Calculated properties

Within PET-OMAD-S (machine-learned potential), ordered Ge₀.₇₅Si₀.₂₅ (space group P3̄m1) ((112̄0)-plane biaxial strain: +1%) is found to have a lowest optical-branch frequency at the BZ center (negative for an imaginary mode) of 51.02 cm-1.

Ti2Pt2S7Se (space group Cm) was studied in PET-OMat-S (machine-learned potential), where its lowest optical-branch frequency at the BZ center (negative for an imaginary mode) equals 79.92 cm-1.

ZrSe2 (space group Fm-3m) was studied in rev-vdW-DF2, where its lowest optical-branch frequency at the BZ center (negative for an imaginary mode) equals 119.6 cm-1.

Within vdW-DF, CdO₃Ta (space group Pm3̄m) is found to have a lowest optical-branch frequency at the BZ center (negative for an imaginary mode) of 67.36 cm-1.

Within PBE, SSe₂Sn₃ (space group P3̄m1) (in the Pb₃SSe₂ lattice) is found to have a lowest optical-branch frequency at the BZ center (negative for an imaginary mode) of -80.16 cm-1.

rutile SnO2 (space group P42/mnm) (+2.4% shear strain between [100] and [001]) was studied in rigid-ion Morse (force field), where its lowest optical-branch frequency at the BZ center (negative for an imaginary mode) equals 171.0 cm-1.

Within PET-OMat-S (machine-learned potential), Au₂H₆Li (space group P321) is found to have a lowest optical-branch frequency at the BZ center (negative for an imaginary mode) of -66.59 cm-1.

B₆Cr₂Y (space group Immm) was studied in PBEsol, where its lowest optical-branch frequency at the BZ center (negative for an imaginary mode) equals 168.1 cm-1.